{"compound": "isolated Ru adatom at the B-type step of Ru(0001), triangular microfacet, with every third step-edge site occupied by Co", "method": "RPBE", "remark": "the same calculation in r2SCAN+rVV10 missed its lab check on barriers; functionals disagree on its spin; the added element's arrangement is assumed", "energy barrier for adatom hops across the upper terrace [eV]": 0.646, "Ed for hopping along the lower side of the step edge [eV]": 0.546, "hopping barrier for interlayer transport down the step, measured from the upper-edge site [eV]": 0.593, "additional step-edge barrier for hopping down, taken as descent saddle energy minus terrace saddle energy [eV]": 0.145, "Ea for step descent by exchange (initial state at the upper step edge) [eV]": 0.333, "excess energy of the exchange-descent transition state over the terrace-diffusion transition state [eV]": -0.115}
{"compound": "a single Ir adatom at a B step (with a triangular microfacet), with Sb in every second site of its edge, of Ir(111)", "method": "r²SCAN+rVV10", "remark": "this method missed its lab check on barriers; the search for paths was incomplete; the adatom is metastable, as it's lower once it enters or rearranges the surface; a saddle lies slightly off the traced path; the added element's arrangement is assumed", "energy barrier for adatom hops across the upper terrace [eV]": 0.327, "Ed for hopping along the lower side of the step edge [eV]": 0.869, "hopping barrier for interlayer transport down the step, measured from the upper-edge site [eV]": 1.082, "additional step-edge barrier for hopping down, taken as descent saddle energy minus terrace saddle energy [eV]": 0.798, "Ea for step descent by exchange (initial state at the upper step edge) [eV]": 0.491, "excess energy of the exchange-descent transition state over the terrace-diffusion transition state [eV]": 0.207}
{"compound": "a single Co adatom at a B step (with a triangular microfacet) of Al(111)", "method": "PBEsol", "remark": "the same calculation in r2SCAN+rVV10 missed its lab check on barriers; the adatom is metastable, as it's lower once it enters or rearranges the surface; it may sink or react before it hops", "energy barrier for adatom hops across the upper terrace [eV]": 0.265, "Ed for hopping along the lower side of the step edge [eV]": 0.416, "hopping barrier for interlayer transport down the step, measured from the upper-edge site [eV]": 0.626, "additional step-edge barrier for hopping down, taken as descent saddle energy minus terrace saddle energy [eV]": 0.361, "Ea for step descent by exchange (initial state at the upper step edge) [eV]": 0.196, "excess energy of the exchange-descent transition state over the terrace-diffusion transition state [eV]": -0.070}
{"compound": "a single W adatom at a B step (with a triangular microfacet) of Rh(111)", "method": "PBEsol", "remark": "the same calculation in r2SCAN+rVV10 missed its lab check on barriers; the adatom is metastable, as it's lower once it enters or rearranges the surface", "energy barrier for adatom hops across the upper terrace [eV]": 0.449, "Ed for hopping along the lower side of the step edge [eV]": 0.655, "hopping barrier for interlayer transport down the step, measured from the upper-edge site [eV]": 0.950, "additional step-edge barrier for hopping down, taken as descent saddle energy minus terrace saddle energy [eV]": 0.991, "Ea for step descent by exchange (initial state at the upper step edge) [eV]": 0.062, "excess energy of the exchange-descent transition state over the terrace-diffusion transition state [eV]": 0.102}
{"compound": "Ru/Cu(100), single adatom at a close-packed step", "method": "r²SCAN+rVV10", "remark": "this method missed its lab check on barriers; the adatom is metastable, as it's lower once it enters or rearranges the surface", "energy barrier for adatom hops across the upper terrace [eV]": 0.758, "Ed for hopping along the lower side of the step edge [eV]": 0.415, "hopping barrier for interlayer transport down the step, measured from the upper-edge site [eV]": 1.317, "additional step-edge barrier for hopping down, taken as descent saddle energy minus terrace saddle energy [eV]": 0.623, "Ea for step descent by exchange (initial state at the upper step edge) [eV]": 0.468, "excess energy of the exchange-descent transition state over the terrace-diffusion transition state [eV]": -0.227}
{"compound": "a single Pt adatom at a close-packed step of Mo(110)", "method": "r²SCAN+rVV10", "remark": "this method missed its lab check on barriers; the slab's magnetism may be an artefact", "energy barrier for adatom hops across the upper terrace [eV]": 0.623, "Ed for hopping along the lower side of the step edge [eV]": 0.483, "hopping barrier for interlayer transport down the step, measured from the upper-edge site [eV]": 0.730, "additional step-edge barrier for hopping down, taken as descent saddle energy minus terrace saddle energy [eV]": 0.274, "Ea for step descent by exchange (initial state at the upper step edge) [eV]": 0.880, "excess energy of the exchange-descent transition state over the terrace-diffusion transition state [eV]": 0.424}
{"compound": "single adatom of Au at a step of type A (square microfacet) on Ni(111)", "method": "RPBE", "remark": "the same calculation in r2SCAN+rVV10 missed its lab check on barriers", "energy barrier for adatom hops across the upper terrace [eV]": 0.072, "Ed for hopping along the lower side of the step edge [eV]": 0.256, "hopping barrier for interlayer transport down the step, measured from the upper-edge site [eV]": 0.300, "additional step-edge barrier for hopping down, taken as descent saddle energy minus terrace saddle energy [eV]": 0.141, "Ea for step descent by exchange (initial state at the upper step edge) [eV]": 0.593, "excess energy of the exchange-descent transition state over the terrace-diffusion transition state [eV]": 0.434}
{"compound": "a single Cu adatom at a close-packed step of Ta(110)", "method": "RPBE", "remark": "the same calculation in r2SCAN+rVV10 missed its lab check on barriers", "energy barrier for adatom hops across the upper terrace [eV]": 0.295, "Ed for hopping along the lower side of the step edge [eV]": 0.312, "hopping barrier for interlayer transport down the step, measured from the upper-edge site [eV]": 0.494, "additional step-edge barrier for hopping down, taken as descent saddle energy minus terrace saddle energy [eV]": 0.339, "Ea for step descent by exchange (initial state at the upper step edge) [eV]": 1.026, "excess energy of the exchange-descent transition state over the terrace-diffusion transition state [eV]": 0.870}
{"compound": "single Co adatom at a B-type step on Co(0001)", "method": "RPBE", "remark": "the same calculation in r2SCAN+rVV10 missed its lab check on barriers", "energy barrier for adatom hops across the upper terrace [eV]": 0.105, "Ed for hopping along the lower side of the step edge [eV]": 0.331, "hopping barrier for interlayer transport down the step, measured from the upper-edge site [eV]": 0.757, "additional step-edge barrier for hopping down, taken as descent saddle energy minus terrace saddle energy [eV]": 0.685, "Ea for step descent by exchange (initial state at the upper step edge) [eV]": 0.287, "excess energy of the exchange-descent transition state over the terrace-diffusion transition state [eV]": 0.215}
{"compound": "a single Ta adatom at a close-packed step of W(110)", "method": "r²SCAN+rVV10", "remark": "this method missed its lab check on barriers; the slab's magnetism may be an artefact", "energy barrier for adatom hops across the upper terrace [eV]": 0.763, "Ed for hopping along the lower side of the step edge [eV]": 0.801, "hopping barrier for interlayer transport down the step, measured from the upper-edge site [eV]": 2.151, "additional step-edge barrier for hopping down, taken as descent saddle energy minus terrace saddle energy [eV]": 1.889, "Ea for step descent by exchange (initial state at the upper step edge) [eV]": 1.422, "excess energy of the exchange-descent transition state over the terrace-diffusion transition state [eV]": 1.160}
{"compound": "single Au adatom at a B-type step on Au(111)", "method": "r²SCAN+rVV10", "remark": "this method missed its lab check on barriers", "energy barrier for adatom hops across the upper terrace [eV]": 0.099, "Ed for hopping along the lower side of the step edge [eV]": 0.380, "hopping barrier for interlayer transport down the step, measured from the upper-edge site [eV]": 0.310, "additional step-edge barrier for hopping down, taken as descent saddle energy minus terrace saddle energy [eV]": 0.051, "Ea for step descent by exchange (initial state at the upper step edge) [eV]": 0.304, "excess energy of the exchange-descent transition state over the terrace-diffusion transition state [eV]": 0.045}
{"compound": "a single W adatom at a close-packed step of Ag(100)", "method": "PBEsol", "remark": "the same calculation in r2SCAN+rVV10 missed its lab check on barriers; the adatom is metastable, as it's lower once it enters or rearranges the surface", "energy barrier for adatom hops across the upper terrace [eV]": 0.402, "Ed for hopping along the lower side of the step edge [eV]": 0.518, "hopping barrier for interlayer transport down the step, measured from the upper-edge site [eV]": 1.116, "additional step-edge barrier for hopping down, taken as descent saddle energy minus terrace saddle energy [eV]": 0.788, "Ea for step descent by exchange (initial state at the upper step edge) [eV]": 0.298, "excess energy of the exchange-descent transition state over the terrace-diffusion transition state [eV]": -0.030}